Computed values

## the reaction SiFN(CH3)2* → SiN(CH3)2* + F* on Si-terminated hexagonal MoSi2(10-11)
rev-vdW-DF2 results
d(Si–F) at the transition state for the bond being cleaved: 1.80 angstrom
transition-state imaginary-mode wavenumber with immobile slab atoms, sign dropped: 101 cm-1
net Bader charge of the adsorbate at the transition state: -0.29 e
ΔE_ZPE‡ for the forward reaction: -0.05 eV

## F atom transfer from adsorbed SiF₄ to the Si-terminated CoSi₂(111) surface, leaving SiF₃*
rev-vdW-DF2 results
d(Si–F) at the transition state for the bond being cleaved: 1.70 angstrom
transition-state imaginary-mode wavenumber with immobile slab atoms, sign dropped: 141 cm-1
net Bader charge of the adsorbate at the transition state: -0.37 e
ΔE_ZPE‡ for the forward reaction: -0.04 eV

## SiF₄(a) → SiF₃(a) + F(a) on the Mo(321) surface with a preadsorbed silicon density of 16.2 atoms/nm², slab area 1.11 × 10⁻¹⁴ cm² per cell
rev-vdW-DF2 results
d(Si–F) at the transition state for the bond being cleaved: 1.76 angstrom
transition-state imaginary-mode wavenumber with immobile slab atoms, sign dropped: 167 cm-1
net Bader charge of the adsorbate at the transition state: -0.49 e
ΔE_ZPE‡ for the forward reaction: -0.04 eV